Calculated properties

According to r²SCAN+rVV10, a LaInSb2(10-3) slab (space group #11) has a surface energy per unit area of 0.76 J m-2. At the r²SCAN level, Ac2O3 (space group #12) shows a formation energy from the elements of -3.59 eV per atom.